crystal	space group	theory	result
ZnSn₂Se₄	#5	r²SCAN+rVV10	splitting of the top two valence bands 1.29 eV
D019 MoRh₃	-	r2SCAN meta-GGA	unscreened intraband plasma energy 4.90 eV; lowest-energy plasmon 10.01 eV; total solar absorptance of an opaque surface 32 %; daylight transmittance of a 10 nm film 6 %; hyperbolic bandwidth 0.00 eV; average interband ε₂ between 800 and 2500 nm 53
lead(II) titanate	#13	r2SCAN meta-GGA	conduction-band density-of-states effective mass 1.4 m0; effective density of states for electrons at T = 300 K 4.3e+19 cm⁻³; energy difference between the first and second conduction bands 0.29 eV; mh* 1.2 m0; hole density-of-states effective mass 1.4 m0; valence-band effective DOS at 300 K 4.3e+19 cm⁻³
Sc₅Pd₂As	#140	r2SCAN meta-GGA	reflectance dip wavelength 420 nm; reflectivity at the dip wavelength 34 %
Ba20Ru11IrO48	Pm	r2SCAN meta-GGA	atomic volume 15.9 Å³ per atom
Y6Sn2SbSe3	C2/m	r²SCAN+rVV10	unscreened intraband plasma energy 3.17 eV; unscreened plasma energy (minimum over polarisation directions) 3.05 eV; lowest-energy plasmon 15.25 eV; total solar absorptance of an opaque surface 61 %; daylight transmittance of a 10 nm film 39 %; hyperbolic bandwidth 0.00 eV
SrMg30CoO32	P4/mmm	r²SCAN+U	average QTAIM atomic volume of Sr 13.1 Å3; average QTAIM atomic volume of Mg 4.5 Å3; average QTAIM atomic volume of Co 8.8 Å3; average QTAIM atomic volume of O 14.3 Å3
Mo₃MnB₃	#63	r2SCAN meta-GGA	molybdenum 4d occupation number per atom 5.1; DOS-weighted average of E − EF over occupied Mo 4d states -3.52 eV; manganese 3d occupation number per atom 5.8; DOS-weighted average of E − EF over occupied Mn 3d states -2.62 eV; boron 2p occupation number per atom 2.5; DOS-weighted average of E − EF over occupied B 2p states -4.84 eV